We ran GGA-PBEsol on Cs2NaAsBr2Cl4 in I4/mmm, No. 139 and found that its E_f is -1.49 eV per atom. We ran GGA-PBEsol on SiGe3O8 in P2/m, No. 10 and found that its E_f is -1.99 eV per atom. When Cs2GeCl5I in I4mm is calculated with PET-MAD-S 1.6+D3(BJ) (machine-learned potential), the E_f is -1.63 eV per atom. When TaAuAl in P4/nmm, No. 129 is calculated with r2SCAN+SOC, the E_f is -0.27 eV per atom. We ran LDA on Cd3Zn5S5Se3 in P3m1 and found that its E_f is -0.71 eV per atom. We ran r²SCAN on BeCdZn2Se4 in R3m, No. 160 and found that its E_f is -0.79 eV per atom. We ran HSE on Sr2Cu3Ge in R-3m, No. 166 and found that its E_f is -0.08 eV per atom. When Al5Sn in Cmmm, No. 65 is calculated with r²SCAN, the E_f is 0.15 eV per atom. We ran r²SCAN on Ti2V2N3 in C2/m, No. 12 and found that its E_f is -1.51 eV per atom. When B4P2AsSb in Pmm2, No. 25 is calculated with GGA-PBEsol, the E_f is -0.05 eV per atom. When Ga4PSb3 in Cmmm, No. 65 is calculated with r²SCAN, the E_f is 0.07 eV per atom. We ran GGA-PBEsol on ScAgSi in P-6m2, No. 187 and found that its E_f is -0.52 eV per atom. When RbK4CuO2Te in P4/mmm, No. 123 is calculated with r2SCAN+D4, the E_f is -1.21 eV per atom. When AuPdSn in P4/nmm, No. 129 is calculated with PET-OMAD-S (machine-learned potential), the E_f is -0.34 eV per atom. When Ca2Ge4AsP3 in Pm, No. 6 is calculated with rVV10, the E_f is -0.47 eV per atom. When PtIrAl2 in Fm-3m, No. 225 is calculated with GGA-PBEsol, the E_f is -0.88 eV per atom. When PdAuNiSn in P3m1 is calculated with LDA, the E_f is -0.07 eV per atom. We ran LDA on ScIn2AuO6 in P-1 (remark: doubtful: it includes the strain energy of another functional's geometry) and found that its E_f is -1.99 eV per atom. We ran rVV10 on LaInAl in P6_3/mmc, No. 194 and found that its E_f is -0.44 eV per atom. When CdScSe2 in R-3m, No. 166 is calculated with PET-OMat-S (machine-learned potential), the E_f is -1.04 eV per atom. When BaLaCu2Ge2 in P-3m1, No. 164 is calculated with OFR2 (remark: doubtful: it includes the strain energy of another functional's geometry), the E_f is -0.58 eV per atom. When Zr2CP in R-3m, No. 166 is calculated with GGA-PBEsol, the E_f is -1.16 eV per atom. We ran RPA@r2SCAN on Hf3Al2B4 in R32, No. 155 and found that its E_f is -0.50 eV per atom. We ran AM05 on Mo2W3C5 in Amm2, No. 38 (remark: doubtful: it includes the strain energy of another functional's geometry) and found that its E_f is -0.22 eV per atom.